Simulation summary

## TlBiCdSe3 [R3m]
r²SCAN+rVV10 results
bulk modulus: 45 GPa

## CoPd2Te4 [C2/m]
DFT (r2SCAN) results
volume: 22.4 Å³ per atom